Compound	Case	Functional	Remark	Average ICOHP of the F-Zn bonds for added F coordinated to 1 Zn [eV]	Mean fluorine–zinc bond order (ICOBI) for added fluorine bound to 1 Zn
wurtzite ZnO(10-10) (initially clean) at a coverage of 3.0 HF/nm²	A = 1.34 nm² per surface cell	r2SCAN+rVV10	from a provisional projection	-2.09	0.25